cubic MgSe (magnesium selenide) (I-43m) by hybrid DFT (HSE06) => theoretical E_g (direct) 3.986 eV, median ħω of optical transitions 7.322 eV; vs expt.: MgSe (zincblende, F-43m): band gap = 4.0 eV
C6H8N3O5Re (P-1), at 4 GPa by HSE06+D3(BJ) => theoretical E_g (direct) 4.262 eV
tetragonal Zn3Pt4Mg (I4/mmm), ε_biax = +2.4% in the (100) plane by SOGGA => DOS near E_F (about ±0.2 eV) 0.236 states/eV per atom, strain energy E_s 10.89 meV atom⁻¹, mean in-plane normal stress in the tension-positive convention 4.817 GPa
monoclinic Ti4HfN (C2/c), ε_biax = +1.2% in the (010) plane by PET-MAD-S 1.6 (machine-learned potential) => volume per atom 16.1 Å³ per atom